DFT results

| formula | system | theory | remark | result |
|---|---|---|---|---|
| antipolar Pbca HfO2 (011) slab in vacuum (8 cation layers) | indexed on a 10.0 × 5.2 × 5.0 Å cell, with 3 H2O taken up on each face per 72 Å² cell | one-shot HSE06 on r²SCAN+rVV10 orbitals and geometries | the same calculation in r2SCAN+rVV10 missed its lab check | E_surf (mean of both faces, relative to the crystal and free H2O at 0 K) 0.49 J m⁻²; average adsorption energy E_ads per H2O molecule, referenced to the clean slab (negative if favourable) -1.925 eV |
| a free-standing (-111) film of 3 cation layers cut from monoclinic (P21/c) ZrO2 | in-plane lattice relaxed, with areas as cut, bare | r²SCAN+rVV10 | not checked against measurements | E_surf (mean of both faces) 1.31 J m⁻²; ΔE vs. bulk monoclinic (P21/c) 605.9 meV per cation; unsigned vacuum potential jump ΔV_vac between opposite faces 0.00 eV |
| a free-standing (001) film of 6 cation layers cut from tetragonal (P42/nmc) Hf0.5Zr0.5O2 | indexed on a 3.6 × 3.6 × 5.2 Å cell, Hf and Zr in alternate planes, at +1.5% biaxial strain, bare, held to its symmetry | HSE06 on r²SCAN+rVV10 geometries | not checked against measurements; keeps its phase only while its symmetry is held | E_surf (mean of both faces, relative to the equally strained crystal) 1.30 J m⁻²; total energy referenced to the zero-strain bulk monoclinic phase (space group P21/c) 514.2 meV per cation; unsigned vacuum potential jump ΔV_vac between opposite faces 0.00 eV |